Calculated properties

Compound & System & Theory & Remark & E(pre-reaction complex) − E(surface) − E(gas-phase reactant) [eV] & E(separated products) − E(separated reactants) [eV] & Reaction energy from isolated reactants to adsorbed products (before desorption) [eV] & Desorption energy of the gas-phase product [eV] \\
\hline
hydrogen-covered (110) surface of silicon & reaction Ga(CH3)3(g) + H* → Ga(CH3)2* + CH4(g) (exchange with a surface group; the two bonds swap partners) at a surface Si atom, 1.25 nm² supercell & r2SCAN+rVV10 & not checked against measurements & -0.42 & -0.86 & -0.98 & 0.12 \\